DFT results

HSE predicts that Ca2 Ni1 Rh1 Zn1 in #44 (at 6 GPa) has a lowest optical phonon at the zone centre (negative if imaginary) of 119.5 cm⁻¹.

PET-OMat-S+D3(BJ) (machine-learned potential) predicts that S1 Sb1 in #164 (applied [11$\bar{2}$0]–[0001] shear of +0.75%) has a lowest optical phonon at the zone centre (negative if imaginary) of 18.82 cm⁻¹.

r²SCAN predicts that α-CdP$_{2}$ ((001) in-plane biaxial strain of +2.4%, no out-of-plane cell relaxation) has a lowest optical phonon at the zone centre (negative if imaginary) of 57.67 cm⁻¹.

PET-OMat-S (machine-learned potential) predicts that As1 Ba1 Fe2 P1 in #107 (+1.5% uniaxial deformation along [100]) has a lowest optical phonon at the zone centre (negative if imaginary) of 89.08 cm⁻¹.

r²SCAN predicts that Al3 Ga4 N7 in #160 (at the lattice parameters of Sc$_{4}$Al$_{3}$N$_{7}$) has a lowest optical phonon at the zone centre (negative if imaginary) of 56.03 cm⁻¹.

PET-MAD-S 1.6 (machine-learned potential) gives Cs1 Li2 Rb1 Se2 in #99 a lowest optical phonon at the zone centre (negative if imaginary) of 60.03 cm⁻¹, a mean lattice thermal conductivity at 300 K of 1.291 W/(m K), a lattice thermal conductivity across the c axis at 300 K of 1.625 W/(m K), a lattice thermal conductivity along the c axis at 300 K of 0.623 W/(m K) and a mean lattice thermal conductivity at 300 K with a single isotope of each element of 1.305 W/(m K).

GGA-PBEsol gives BaSrCa2As2O in I4mm a lowest optical phonon at the zone centre (negative if imaginary) of 73.87 cm⁻¹.

r²SCAN gives Al1 Ga2 In1 Sb4 in #160 a lowest optical phonon at the zone centre (negative if imaginary) of 33.53 cm⁻¹.

Hartree-Fock predicts that O8 V2 Zn3 in #2 (at 10 GPa) has a lowest optical phonon at the zone centre (negative if imaginary) of 33.63 cm⁻¹.

HSE predicts that CaCd3O4 in Pmmm has a lowest optical phonon at the zone centre (negative if imaginary) of 100.8 cm⁻¹.

GGA-PBEsol predicts that SnZnSeTe in Pm has a lowest optical phonon at the zone centre (negative if imaginary) of 39.15 cm⁻¹.

GGA-PBEsol predicts that As4 Cd2 Ge1 Si1 in #121 has a lowest optical phonon at the zone centre (negative if imaginary) of 42.99 cm⁻¹.